DFT results

| Crystal | Symmetry | Case | Theory | Remark | Result |
|---|---|---|---|---|---|
| BrI2Lu | P2_1/m | +1.5% biaxial strain in the (010) plane | rVV10 | - | lowest ω_opt(Γ) (< 0 if imaginary) 30.48 cm^-1 |
| Hf3S3Se2Te | P3m1 | +1.5% biaxial strain in the (0001) plane | r²SCAN+D3(BJ) | - | lowest ω_opt(Γ) (< 0 if imaginary) 17.38 cm^-1 |
| SrPdO3 | C2/m | +2% biaxial strain in the (010) plane, other dimensions held | DFT-PBEsol | - | lowest ω_opt(Γ) (< 0 if imaginary) 18.04 cm^-1; orientationally averaged electronic relative permittivity ε_r,∞ 5.879; static refractive index n(0) averaged over directions 2.425 |
| FeY3Zn2 | P4/mmm | - | DFT-HSE06 | doubtful: the cell isn't fully relaxed | lowest ω_opt(Γ) (< 0 if imaginary) 75.25 cm^-1 |
| AlB5N6 | P3m1 | - | DFT-r2SCAN | - | lowest ω_opt(Γ) (< 0 if imaginary) 163.6 cm^-1; lattice thermal conductivity (κ_xx + κ_yy + κ_zz)/3 at room temperature 214.1 W/(m·K); lattice thermal conductivity perpendicular to the c axis at room temperature 274.6 W/(m·K); directionally averaged lattice thermal conductivity at room temperature without isotope scattering 268.4 W/(m·K) |
| Ge2MoSn | Pmc2_1 | - | PET-OMat-S (machine-learned potential) | - | lowest ω_opt(Γ) (< 0 if imaginary) -29.58 cm^-1 |
| CGeSi5Sn | Pmm2 | +2.25% shear strain between [001] and [010] | GFN1-xTB (tight binding) | - | lowest ω_opt(Γ) (< 0 if imaginary) 53.05 cm^-1 |
| La4Pt | P2/m | - | DFT-r2SCAN | - | lowest ω_opt(Γ) (< 0 if imaginary) 34.53 cm^-1 |
| Au2In2Sb | P-3m1 | -4.5% uniaxial strain along [11-20] | PET-OMAD-S (machine-learned potential) | - | lowest ω_opt(Γ) (< 0 if imaginary) 51.60 cm^-1 |
| AcHgIO6 | P312 | +3% biaxial strain in the (0001) plane | r²SCAN+D3(BJ) | - | lowest ω_opt(Γ) (< 0 if imaginary) 20.12 cm^-1; orientationally averaged electronic relative permittivity ε_r,∞ 3.955; static refractive index n(0) averaged over directions 1.989 |
| B2BaMgO5 | C2 | +0.5% biaxial strain in the (100) plane | DFT-HSE06 | - | lowest ω_opt(Γ) (< 0 if imaginary) 99.04 cm^-1 |
| MnP-type PdSi | Pnma | -2.4% biaxial strain in the (100) plane | DFT-PBEsol | - | lowest ω_opt(Γ) (< 0 if imaginary) 96.83 cm^-1 |
| SrAu2Zn2 | I4/mmm | - | optPBE-vdW | - | lowest ω_opt(Γ) (< 0 if imaginary) 52.57 cm^-1 |
| CsNdSe2 | R-3m | - | SevenNet-l3i5 (machine-learned potential) | - | lowest ω_opt(Γ) (< 0 if imaginary) 46.87 cm^-1 |
| CoIr3Sb4Te4 | R3 | +1.2% biaxial strain in the (0001) plane | PET-OMat-S (machine-learned potential) | - | lowest ω_opt(Γ) (< 0 if imaginary) 84.94 cm^-1 |
| chalcopyrite beryllium silicon nitride | - | - | DFT-r2SCAN | - | lowest ω_opt(Γ) (< 0 if imaginary) 457.1 cm^-1; lattice thermal conductivity (κ_xx + κ_yy + κ_zz)/3 at room temperature 168.4 W/(m·K); lattice thermal conductivity perpendicular to the c axis at room temperature 158.4 W/(m·K); κ_ph ∥ c at room temperature 188.3 W/(m·K); directionally averaged lattice thermal conductivity at room temperature without isotope scattering 175.9 W/(m·K) |
| As7BGa5In | R3m | -3% uniaxial strain along [0001] | PET-OMAD-S+D3(BJ) (machine-learned potential) | - | lowest ω_opt(Γ) (< 0 if imaginary) 28.92 cm^-1 |
| NbNi2 | Cmcm | +0.8% biaxial strain in the (001) plane | DFT-PBEsol | - | lowest ω_opt(Γ) (< 0 if imaginary) 74.23 cm^-1 |
| Mo3Nb | Fm-3m | - | MACE-MPA-0 (machine-learned potential) | - | lowest ω_opt(Γ) (< 0 if imaginary) 199.4 cm^-1 |
| AgF6Na | R-3 | - | SevenNet-l3i5 (machine-learned potential) | - | lowest ω_opt(Γ) (< 0 if imaginary) 80.82 cm^-1 |
| AgAsS2Tl2 | I-4m2 | at 1 GPa | DFT-r2SCAN | - | lowest ω_opt(Γ) (< 0 if imaginary) 21.50 cm^-1 |
| HfRu4Pt | F-43m | on the lattice of HfCo4Pt | SevenNet-l3i5 (machine-learned potential) | - | lowest ω_opt(Γ) (< 0 if imaginary) -36.60 cm^-1 |
| K3Li3P2 | R-3m | - | DFT-PBEsol | - | lowest ω_opt(Γ) (< 0 if imaginary) 66.18 cm^-1; orientationally averaged electronic relative permittivity ε_r,∞ 5.821; static refractive index n(0) averaged over directions 2.413 |
| CuZnIn | F-43m | on the lattice of PtZnIn | DFT-r2SCAN | - | lowest ω_opt(Γ) (< 0 if imaginary) 100.6 cm^-1; λ_e-ph 0.523; electronic mean free path at room temperature 12.12 nm |
| C15 Cr2Nb | Fd-3m | +1.2% uniaxial strain along [110] | DFT-PBEsol | - | lowest ω_opt(Γ) (< 0 if imaginary) 191.5 cm^-1 |
| Al3InN4 | Amm2 | - | DFT-r2SCAN | - | lowest ω_opt(Γ) (< 0 if imaginary) 136.6 cm^-1; lattice thermal conductivity (κ_xx + κ_yy + κ_zz)/3 at room temperature 82.77 W/(m·K); directionally averaged lattice thermal conductivity at room temperature without isotope scattering 83.29 W/(m·K) |
| Pb4GeSe2Te3 | R3m | - | DFT-PBEsol | - | lowest ω_opt(Γ) (< 0 if imaginary) 31.67 cm^-1; lattice thermal conductivity (κ_xx + κ_yy + κ_zz)/3 at room temperature 1.014 W/(m·K); κ_ph ∥ c at room temperature 1.056 W/(m·K); directionally averaged lattice thermal conductivity at room temperature without isotope scattering 1.016 W/(m·K) |
| InN4ScY2 | Pmmm | - | DFT-HSE06 | - | lowest ω_opt(Γ) (< 0 if imaginary) 68.88 cm^-1 |
| CaRhP | P63/mmc | - | PET-OMat-S (machine-learned potential) | - | lowest ω_opt(Γ) (< 0 if imaginary) 73.25 cm^-1 |
| As3B3BiGa | P3m1 | - | DFT (LDA) | - | lowest ω_opt(Γ) (< 0 if imaginary) 57.14 cm^-1 |
| Cl3K2Tl | Immm | +1% biaxial strain in the (100) plane | DFT-PBEsol | - | lowest ω_opt(Γ) (< 0 if imaginary) 46.04 cm^-1 |
| TiRu6Rh | Fm-3m | - | PET-OMat-S (machine-learned potential) | - | lowest ω_opt(Γ) (< 0 if imaginary) 52.53 cm^-1 |